First-principles data

HSE06 predicts that Cd2ZnHgSe4 in Pc (remark: doubtful: it includes the strain energy of another functional's geometry) has an enthalpy of mixing ΔH$_{mix}$ from the Pmn21 end members CdHgSe$_{2}$ and CdZnSe$_{2}$ of 4.311 meV atom⁻¹. PBE predicts that Hg$_{3}$ZnCd$_{4}$Se$_{8}$ in Cm has an enthalpy of mixing ΔH$_{mix}$ from the Pmn21 end members CdHgSe$_{2}$ and CdZnSe$_{2}$ of 4.240 meV atom⁻¹.